Calculated properties

## hexagonal gallium mononitride, N vacancy neighboring a substitutional In impurity at the Ga site, total magnetic moment 0 μB for q = +3 and 1 μB for q = +2
r2SCAN results
remark: one charge would lose its carrier to a band
mass-weighted displacement ΔQ between the charge states (+3/+2): 4.42 amu^½ Å
largest displacement of an atom between the charge states (+3/+2): 0.33 Å

## free-standing ZrO2 slab (parent phase: monoclinic P21/c, orientation: (110), cation layers: 8), after replacement of 1 O with 1 NH per 39 Å² on each of the two surfaces
one-shot HSE06 on r2SCAN+rVV10 orbitals and geometries results
remark: not checked against measurements; sensitive to the arrangement of H; the k-mesh can miss a band edge
ionisation energy (mean of both faces): 6.11 eV
electron affinity (mean of both faces): 1.16 eV
theoretical band gap (counting any surface states): 4.95 eV

## CH3OH(ads) → CH2OH(ads) + H(ads) on TiN(100) with mixed N/Ti termination
harmonic transition-state theory on RPBE//rev-vdW-DF2 results
log10 of the forward rate constant in s⁻¹ (200 °C): -5.1
log10 of the forward rate constant in s⁻¹ (300 °C): -2.1
log10 of the forward rate constant in s⁻¹ (400 °C): 0.0
log10 of the backward rate constant in s⁻¹ (300 °C, per site at unit coverages): 6.7
log10 of the reaction probability per collision from the gas (300 °C): -17.7

## amorphous Ga-Zn oxide (Ga:Zn = 1:1), O atom (neighbours Ga at 1.83 Å (which has 3 O), Ga at 1.85 Å (4 O), Zn at 1.91 Å (4 O); 2.95 Å from the defect) at an O vacancy (charge +1; the missing O was bonded to 1 Ga and 2 Zn; nearest metals Ga at 1.8 Å, Zn at 2.1 Å, Zn at 2.2 Å, Ga at 2.9 Å and Ga at 3.3 Å)
LAK on r2SCAN geometries results
remark: a learned potential made the glass; this form is never the stable one in HSE06
net s spin on the atom (in its PAW sphere): 0.011 electrons
net p spin on the atom (in its PAW sphere): 0.051 electrons

## amorphous GaZnO_x (Ga/Zn = 1/5), O atom (neighbours Ga at 1.82 Å (which has 4 O), Ga at 1.92 Å (4 O), Zn at 2.08 Å (4 O), Zn at 2.30 Å (3 O); 2.85 Å from the defect) at interstitial H (charge -1; as H on metal; nearest metals Zn at 1.6 Å, Zn at 2.7 Å, Zn at 2.8 Å, Zn at 3.0 Å and Zn at 3.2 Å)
r2SCAN results
remark: not checked against measurements; a learned potential made the glass; usually not the lowest form at this charge; includes a lasting rearrangement of the glass; without the cell's charged background, about 0.2 eV higher per unit of positive charge; with the core hole its sign may differ
initial-state O 1s binding-energy shift (relative to its element's mean in the defect-free film): 0.74 eV
initial-state O 1s binding-energy shift (relative to the same atom without the defect): -0.39 eV

## Co(PF3)_ads → Co_ads + PF3_ads on cobalt (0001)
RPBE//rev-vdW-DF2 results
remark: this method puts whole depositions too far uphill; a bond is so stretched that an adsorbate may be little more than its pieces; a ligand is bound by another atom than usual
reaction energy (each species adsorbed separately): -0.20 eV

## ligand detachment step Al(N(CH3)2)2Cl(ad) → Al(N(CH3)2)Cl(ad) + N(CH3)2(ad) on the Al-terminated gamma-TiAl(110) slab
optB88-vdW//rev-vdW-DF2 results
remark: this method puts whole depositions too far uphill
reaction energy (each species adsorbed separately): 0.17 eV

## gas-phase HI activation by PtCl2(CO) through oxidative addition to yield PtHCl2I(CO)
PBE0-D3(BJ)//ωB97X-D3(BJ) results
remark: the same calculation in ωB97M-V missed its lab check on activation energies; the saddle lies below the product
activation enthalpy at 298 K (from separated reactants, singlet path): -42.1 kJ/mol

## gaseous WOBr2
r2SCAN-D4//PBE0-D3(BJ) results
remark: a ground state's spin is unsure
energy of the broken-symmetry singlet relative to the triplet: 5.0 kJ/mol

## gas-phase dissociation HfCpMe⁺ → HfMe + Cp⁺
ωB97M-V//ωB97X-D3(BJ) results
remark: not checked against measurements
dissociation energy at 0 K: 6.59 eV

## uncovered (111) face of CoSi2 with a terminal silicon–cobalt–silicon trilayer, O atom (bonded to H and C) of intact adsorbed HCOOH, surface coverage 0.91 nm⁻²
r2SCAN ΔSCF on r2SCAN+rVV10 geometries results
remark: its lab check passed, but had no case like this; at best metastable, as a reacted form is lower
core-level O 1s binding energy (from the Fermi level, calibrated to one measured line): 533.38 eV

## amorphous In-Ga-Zn oxide (In:Ga:Zn = 2:1:1), In atom (bonded to 6 O; 3.90 Å from the defect) at an O vacancy holding one H (charge +1; as H on metal; the missing O was bonded to 1 In, 1 Ga and 1 Zn; nearest metals Ga at 1.8 Å, In at 2.3 Å, Zn at 2.6 Å, Ga at 3.3 Å and Zn at 3.5 Å)
r2SCAN results
remark: not checked against measurements; a learned potential made the glass; without the cell's charged background, about 0.2 eV higher per unit of positive charge; with the core hole its sign may differ
initial-state In 1s binding-energy shift (relative to its element's mean in the defect-free film): 0.46 eV
initial-state In 1s binding-energy shift (relative to the same atom without the defect): -0.01 eV

## tungsten silicide (space group I4/mmm, No. 139), substitutional Pt impurity at the W site
RPBE on r2SCAN geometries results
remark: not checked against measurements; may not be converged with the cell's size
solution energy (against bulk Pt and bulk W): 1.81 eV

## amorphous Ta2O5 with 4.7 OH/nm², reaction O-H* + Ru(EtCp)2 → O-Ru(EtCp)* + EtCpH (Ru(EtCp)2 = bis(ethylcyclopentadienyl)ruthenium) at a full inhibitor layer of bis(dimethylamino)dimethylsilane (bound by SiMe2(NMe2)2 + H* → SiC4H12N* + C2H7N; 3.1 per nm²), 1.27 nm² supercell
optB88-vdW//r2SCAN+rVV10 results
remark: not checked against measurements; from a constrained structure, not a true saddle; one patch of a glass that a learned potential made; the slab has a lower form
transition-state energy (relative to the separated reactants): 5.58 eV
activation barrier (from the adsorbed state): 6.39 eV
shift of the transition-state energy by the inhibitor (inhibited less uninhibited surface, each at its best site): 5.74 eV

## gas-phase reaction Hf(CH3O)(MeCp)2(CH3) + Si(OH)(NH2)3 → Hf(OSi(NH2)3)(CH3O)(MeCp)(CH3) + MeCpH, second reactant: a molecular model of a silanol on nitride; surface modeled: silicon nitride; MeCpH: 1-methylcyclopentadiene
ωB97M-V//ωB97X-D3(BJ) results
remark: not checked against measurements
reaction enthalpy at 298 K: -19.2 kJ/mol
Gibbs energy of reaction at 100 °C and 1 bar: -26.1 kJ/mol
Gibbs energy of reaction at 200 °C and 1 bar: -26.7 kJ/mol
Gibbs energy of reaction at 300 °C and 1 bar: -27.0 kJ/mol
Gibbs energy of reaction at 400 °C and 1 bar: -27.0 kJ/mol

## gas-phase dissociative ionization e⁻ + NiMe → Ni + CH3⁺ + 2 e⁻
ωB97M-V//ωB97X-D3(BJ) results
remark: not checked against measurements; the double hybrid and the other functionals disagree
thermochemical threshold energy at 0 K: 12.36 eV